Simulation summary

| Formula | System | Method | Entropy relative to the separated reactants at 298 K and 1 bar [J/(mol K)] | sum of Hirshfeld atomic charges Σq over the fragment from reactant 1 [e] |
|---|---|---|---|---|
| the reactant complex of the gas-phase protolysis SnCl2 + CH3OH → Sn(CH3O)Cl + HCl | singlet | ωB97X-D3(BJ) | -144.3 | -0.19 |